Calculations on the monoclinic Hg2CdS3(010) surface (space group Cc) (6.2 Å thick) with HSE06 hybrid DFT yield a calculated electronic band gap of 1.9 eV.
Calculations on the hexagonal Al3AgSc3Ge2(10-10) surface (space group P-62m) (5.8 Å thick) with DFT-LDA yield a calculated electronic band gap of 0.0 eV.
Calculations on orthorhombic AlGa3La4 (space group Pmm2) with r2SCAN meta-GGA yield a calculated electronic band gap of 0.0 eV.
With r2SCAN meta-GGA, we obtain for tetragonal TiMg (space group P4/nmm) a calculated electronic band gap of 0.0 eV.